Computed values

compound & symmetry & case & theory & remark & result \\
\hline
Si(100)-(2×1), with one Cl on each dimer atom & - & recoil ejection of Si from the surface, kick along the outward normal to the Si atom, which has 4 Si-Si bonds to the surface and lies 3.15 Å below the highest atom, 1.18 nm² cell at 0 K & r²SCAN molecular dynamics & this method missed its lab check on differences between elements' cohesive energies; it passes close to another atom; from the kinematics of one elastic head-on hit from behind, so not a sputtering threshold & minimum He ion energy to give the threshold recoil 30.0 eV; minimum Ne ion energy to give the threshold recoil 13.5 eV; minimum Ar ion energy to give the threshold recoil 13.5 eV; minimum Kr ion energy to give the threshold recoil 17.4 eV; minimum Xe ion energy to give the threshold recoil 22.5 eV; minimum electron energy to give the threshold recoil 147 keV \\
gallium aluminum phosphide (GaAl$_{3}$P$_{4}$) & P$\bar{4}$3m, cubic & Rh-for-Al substitution (Rh$_{Al}$), chemically ordered alloy & r²SCAN with HSE06 band edges & - & zero phonon line (hole capture at charge -1) 1.36 eV; relaxation energy (hole capture at charge -1) 0.19 eV; mean phonon energy (hole capture at charge -1) 34 meV; lower bound on the Huang Rhys factor (hole capture at charge -1) 5.6; classical barrier to nonradiative capture (hole capture at charge -1) 1.77 eV; emission width at 300 K (hole capture at charge -1) 0.25 eV \\
the gas-phase ligand exchange RuCl4 + Si2H6 → RuHCl3 + SiH3SiH2Cl & - & - & r²SCAN-D4//ωB97X-D3(BJ) (ωB97X-V for some structures) & not checked against measurements; a ground state's spin is unsure; a lower saddle may exist & activation enthalpy at 298 K (from separated reactants, singlet path) 51.8 kJ/mol \\
amorphous Al$_{2}$O$_{3}$ capped with amorphous ZrO$_{2}$ & - & O atom (bonded to 3 Al at 1.77 to 1.84 Å; 2.6 Å from the defect's centre; 3.8 Å into the amorphous Al2O3 from the other interface) at an O vacancy (charge +2; 5.2 Å into the amorphous Al2O3 from the interface) in a stack & HSE06 ΔSCF & atoms' shifts narrowly missed their lab check; one small model of the interface; includes a wider rearrangement of the stack; includes this model's interface dipole & core-level O 1s binding-energy shift (relative to the mean line inside the amorphous ZrO2 without the defect) 1.32 eV \\
ferroelectric orthorhombic HfO$_{2}$ & - & Ti–vacancy defect pair (Ti$_{Hf}$–V$_{O}$), charge -2, spin 1, on the O site with 4 Hf at a mean 2.18 Å, about C1 symmetry, nucleus: Hf with 6 O at 2.06 to 2.22 Å, 3.21 Å from the atom with the most spin & hybrid DFT (HSE06) & hardly checked against measurements for such a metal; the electron may be partly the host's own; the isotropic part lacks core polarization & principal ¹⁷⁷Hf hyperfine value (smallest in size) -6.23 MHz; principal ¹⁷⁷Hf hyperfine value (middle in size) -7.17 MHz; principal ¹⁷⁷Hf hyperfine value (largest in size) -7.49 MHz \\
bilayer of SnSSe (Se-Sn-S from the bottom) on PtSe$_{2}$ in AbC AcB stacking & - & atomic planes listed from the bottom, A/B/C for anions, layers strained to share one in-plane unit cell & rev-vdW-DF2 & not checked against measurements; sensitive to the choice of valence shells & interlayer spacing between the facing atomic planes 2.926 Å \\
gas-phase dissociative electron attachment e⁻ + ScPhCl2 → ScCl2⁻ + Ph & - & - & r²SCAN-D4//ωB97X-D3(BJ) & not checked against measurements & thermochemical threshold energy at 0 K 1.94 eV \\
zinc-blende GaP & - & N–vacancy defect pair (N$_{P}$–V$_{Ga}$), charge -2, spin 1/2, about C1 symmetry, nucleus: P with 4 Ga at 2.36 to 2.38 Å, 3.94 Å from the atom with the most spin & DD-PBE0 on HSE06 geometries & - & net spin on the atom (in its Voronoi cell) 0.027 electrons \\
pristine Rh(111) & - & band of the bend of CH bonded to two C and Ru (mixed with the C-C stretch of CH bonded to two C and Ru; the 3rd highest in wavenumber of 6 such; 2 modes per cell) at the reacting site after the step RuCp2 → Ru(C5H5)* + C5H5*, simulation cell of 1.0 nm² & rev-vdW-DF2 & not checked against measurements; the product may have lower forms & infrared intensity (per cell, field normal to the surface) 0.8 km/mol \\
HfZrO4 & Pc & F on O's site next to interstitial H, on the O site with 1 Hf + 2 Zr neighbours at a mean 2.11 Å, net spin 1 μB at charge +1 and 0 μB at charge 0, in a metastable form at charge 0 & DFT (r2SCAN) & one charge is never the lowest (negative U); this method missed its lab check & transition level above valence band (+1/0) 4.33 eV; transition level below conduction band (+1/0) 0.14 eV \\
hydroxylated anatase TiO$_{2}$(001) surface (4.7 terminal OH/nm²) & - & C atom (in C9H24N3Ti; bonded to 3 H and C; one of 3 alike) of the adsorbed product of the step O-H* + Ti(NEtMe)4 → O-Ti(NEtMe)3* + HNEtMe, 0.78 nm⁻² coverage & HSE06 ΔSCF on r²SCAN+rVV10 geometries & its lab check passed, but had no case like this; the real surface's full reconstruction is left out; the product may have lower forms & core-level C 1s binding energy (from the vacuum level of the adsorbate-free surface, calibrated to one measured line) 289.82 eV \\
Ru(0001)-p(2×2)-O (θ = 1/4, hcp sites) & - & C atom (in C8H20N2Si; bonded to 2 H, N and C; C-N 1.47 Å, C-C 1.52 Å; one of 2 alike) of reacted SiH2(NEt2)2 (split into C8H20N2Si (on O and Ru) and 2 × H (on Ru)), 0.57 nm⁻² coverage & r²SCAN ΔSCF on r²SCAN+rVV10 geometries & its lab check passed, but had no case like this; other products may be lower & core-level C 1s binding energy (from the Fermi level, calibrated to one measured line) 285.37 eV \\